First-principles data

With r²SCAN+rVV10, we obtain for V- and N-doped o-ZrO2 (Pca2₁), V on 3.12% of cation sites and N on 1.56% of anion sites (stress-free, one quasi-random Zr31VO63N cell, single domain, axis 1 the long one and 3 along the polarization as counted from fluorite) (remark: functionals disagree widely) an electronic (clamped-ion) part of the piezoelectric coefficient e33 of 0.67 C m⁻² and a relaxed-ion minus clamped-ion piezoelectric constant e33 of -2.41 C m⁻².